DFT results

1. NbRu3Co2Al4 (P4mm), (110) surface, 8.5 Å film: DFT-PBEsol density of states within about 0.2 eV of the Fermi level 0.803 states/eV per atom
2. Y2Ir3PdGa4 (P-4m2), neutral Pd-on-Ir antisite (4-fold site), 30-atom cell, from the pure elements: hybrid DFT (HSE06) (remark: doubtful: it includes the strain energy of another functional's geometry) formation energy -0.29 eV
3. AuSrP (No. 187): r2SCAN-L density of states within about 0.4 eV of the Fermi level 0.172 states/eV per atom
4. SnGeS₃ (No. 14), two-dimensional crystal, 1 layer thick: HSE06@PBE electron affinity 3.40 eV
5. Pd₁₄MnMg (No. 123), point defect V_Pd[0] (site 1 of 5), 32 atoms per supercell, pure elements as reference: OFR2 (remark: doubtful: it includes the strain energy of another functional's geometry) formation energy 1.48 eV
6. AlGa₃P₂Sb₂ (No. 5), point defect Se_P, 1-in-8 replacement: DFT-PBEsol (remark: doubtful) substitution energy 0.44 eV
7. CoIr₃La₂Si₄ (No. 115), point defect Ba_La, 1-in-6 replacement: r2SCAN+rVV10 density of states within about 0.4 eV of the Fermi level 0.462 states/eV per atom
8. KNOF₂ (No. 62), (100) surface plane, 6.9 Å slab: DFT (r2SCAN) electron affinity 3.05 eV
9. PtCs₂Cl₂Br₂ (No. 25): DFT-PBEsol volume 38.1 Å³ per atom
10. RhWNb₁₄ (No. 65), point defect Heᵢ[0], 32 atoms per supercell, pure elements as reference: DFT (r2SCAN) formation energy 3.25 eV
11. Cu₃Ag₅ (No. 115), point defect V_Ag[0] (site 2 of 4), 32-atom supercell, Cu-rich conditions: DFT-PBEsol formation energy 1.06 eV
12. TaRu2 (I41/amd), (001) surface, 12.0 Å film: DFT (r2SCAN) work function 4.88 eV
13. Ba3Pd7In2 (C2/m): DFT-PBEsol (remark: doubtful: it relaxed to a cell whose proportions differ from the given one's by over 8%) lowest optical phonon at the zone centre (negative if imaginary) 36.63 cm⁻¹
14. GaCoY (No. 157), point defect Al_Ga, 1-in-9 replacement: DFT-PBEsol (remark: doubtful: the cells may differ in a second way, such as a distortion that only some of them made, so their differences needn't come from the stated change) substitution energy 0.03 eV
15. RuLa₅Se₄ (No. 87): hybrid DFT (HSE06) density of states within about 0.2 eV of the Fermi level 0.572 states/eV per atom
16. HfSc₃C₂Sb₂ (No. 156), (112̄0) surface plane, 5.1 Å slab: DFT-PBEsol work function 3.90 eV
17. Al₃Ga₃ScN₇ (No. 8): DFT-PBEsol formation energy -1.10 eV per atom
18. Pt₂Rh₃Ir₂ (No. 12): DFT-PBEsol formation energy 0.00 eV per atom
19. Al₄Ni₈Ti₂ScZr (No. 139): PET-OMat-S (machine-learned potential) transverse speed of sound in a polycrystal 2.965 km/s, elastic Debye temperature 417.1 K
20. PtLaGe₂ (No. 63): DFT (r2SCAN) density of states within about 0.4 eV of the Fermi level 0.351 states/eV per atom
21. La5AgSn2 (I4/mmm), Li substituting for Ag, 1 in 4: DFT (r2SCAN) lattice constant a 7.272 Å, lattice constant c 9.304 Å, mean distance from the doped site to its 12 nearest neighbours 3.549 Å, change in volume per atom 0.419 %
22. Cu₇Rh₃ (No. 12), (110) surface plane, 3.5 Å slab: HISS (remark: doubtful: it includes the strain energy of another functional's geometry) surface energy 1.77 J/m²
23. Cu₃Mg₂Ge (No. 166), point defect Bᵢ[0], 24-site supercell: DFT-PBEsol density of states within about 0.4 eV of the Fermi level 0.247 states/eV per atom
24. Co3CuN (Pm-3m), neutral N vacancy, 35-atom cell: DFT (r2SCAN) density of states within about 0.4 eV of the Fermi level 0.557 states/eV per atom, spin polarisation near the Fermi level -66.64 %, net spin moment of the cell 33.7 μB, largest spin moment on one atom 1.729 μB